moissanite-6H (SiC)
functional: DFT-PBEsol
hole mass (harmonic mean over directions): 0.624 m_e
expt.: hole mass 1 m_e (6H, p-type, Hall measurements)